ωB97M-V//PBE0-D3(BJ) predicts that the gas-phase reaction Si(NMe2)2(OH)2 → Si(NMe2)2(OH) + OH (remark: not checked against measurements) has a DH_298 (bond dissociation enthalpy) of 568.0 kJ mol⁻¹, a reaction free energy at 298 K and 1 bar of 519 kJ mol⁻¹, a reaction free energy at 500 K and 1 bar of 484 kJ mol⁻¹ and a reaction free energy at 700 K and 1 bar of 450 kJ mol⁻¹.
HSE06 (relaxed in HSE06) gives fluorine substituting for oxygen in amorphous gallium zinc oxide with Ga:Zn = 1:5 (at the oxygen site with four zinc nearest neighbours at 1.89, 1.94, 1.96 and 2.19 Å prior to defect formation) (remark: a learned potential made the glass; not checked against measurements; one site in one model; the ion has left its site, so it's more like an interstitial near a neutral vacancy) a transition level ε(+/−) measured down from the CBM of -0.15 eV.
HSE06 on r2SCAN geometries gives a Zn atom (bonded to 4 O; 2.70 Å from the defect) at interstitial H (charge -1; as a hydroxyl; nearest metals In at 2.6 Å, Zn at 2.6 Å, In at 2.7 Å, Zn at 2.7 Å and In at 2.8 Å) in amorphous mixed oxide of indium, gallium and zinc in the atomic proportions 5:1:6 (remark: such values missed their lab check; a learned potential made the glass; the structure isn't a minimum in HSE06; it may ionize in a larger cell; metals trap two of the electrons, and in HSE06 such forms are almost never as stable as charge +1) an electric quadrupole interaction constant C_Q(⁶⁷Zn) of 39.8 MHz.
RPBE-D3//r2SCAN+rVV10 gives InMe3 adsorbed on Si(110), with one H on each top Si atom (coverage 0.80 × 10¹⁴ cm⁻², molecular state) (remark: not checked against measurements) an adsorption energy, defined as E(adsorbate/surface) − E(surface) − E(free adsorbate) of -0.42 eV.
rev-vdW-DF2 gives solid Cd(Me)2 (P21/c molecular crystal with 4 formula units in the primitive unit cell) an average Cd–C bond length of 2.145 angstrom, a minimum intermolecular H–H distance of 2.43 angstrom, a minimum intermolecular C–C distance of 3.71 angstrom, an intermolecular d_min(C···H) of 3.17 angstrom and a minimum intermolecular Cd–Cd distance of 3.72 angstrom.
r2SCAN+rVV10 predicts that the reaction MoCl5 → MoCl4* + Cl* at a full inhibitor layer of HCOOH (bound by HCOOH → CHO2* + ½ H2; 7.2 per nm²) on clean Mo(110) surface (1.54 nm² periodic slab model) (remark: not checked against measurements; the inhibitors move aside, over an unknown barrier) has a transition-state energy relative to the separated reactants of 0.20 eV and a reaction energy from the separated reactants to the adsorbed products of 0.08 eV.
CCSD(T)//PBE0-D3(BJ) predicts that the gas-phase reaction WOCl4(NHMe2) → WOCl4 + HNMe2 has a DH_298 (bond dissociation enthalpy) of 109.6 kJ mol⁻¹.
HSE06 on r2SCAN+rVV10 geometries gives In-Ta co-doped m-HfO2 (P21/c), 3.12 cat% In and 3.12 cat% Ta (0 GPa, Hf30InTaO64 quasirandom supercell, single configuration) (remark: not checked against measurements) a highest occupied electronic level measured from that of the polar Pca2_1 structure, with energies lined up at the anions of 0.04 eV and a lowest unoccupied level relative to that of the polar Pca21 phase, aligned at the anions of -0.06 eV.
ωB97M-V/SMD//B3LYP-D4 predicts that the aqueous cleavage of the Si-Si bond of SiH3-SiH3 (a cluster model of silicon) by water (helped by NH3) (associative pathway, 3 additional explicit waters, etchant concentration 1 mol/L) (remark: this method missed its lab check) has a ΔE_elec of the reactant complex vs. separated reactants of -17.9 kJ mol⁻¹, a TS1 electronic energy relative to infinitely separated reactants (Si-O bond forming, H transferring) of 19.4 kJ mol⁻¹, a ΔE_el (separated reactants → INT1 adduct) of 9.5 kJ mol⁻¹, a relative electronic energy of TS2 (Si–Si scission, separated reactants = 0) of 22.3 kJ mol⁻¹, a ΔE_elec of INT2 (bond broken, new group on the center) vs. separated reactants of 11.0 kJ mol⁻¹ and an electronic energy of the third transition state (hydrogen transfer) with respect to the separated reactants of 16.8 kJ mol⁻¹.
ωB97M-V//PBE0-D3(BJ) predicts that gaseous IrCp(CO)(thf) (thf: tetrahydrofuran) has a spin multiplicity of the lowest-energy spin state of 1.
PBE0-D3(BJ)/SMD//B3LYP-D4 predicts that the reaction of H2O with Si(SiH3)3(SiH2OH) in water to give SiH2(OH)2 and SiH(SiH3)3 (1 M in pure H2O, no dissociation, no explicit solvent waters) (remark: checked against only a few measurements) has a Δ_rG(25 °C) of -83.3 kJ mol⁻¹.
HSE06-D3(BJ) on r2SCAN+rVV10 geometries gives a bilayer of WSSe (Se-W-S from the bottom) on WSe2 in AbA AcA stacking (stacking sequence read from the bottom up, capital letters denote anions, lattice-matched by strain) (remark: not checked against measurements; sensitive to the layer spacing, which this method didn't relax) an E − E(AbA BaB) of 136.44 meV per unit cell.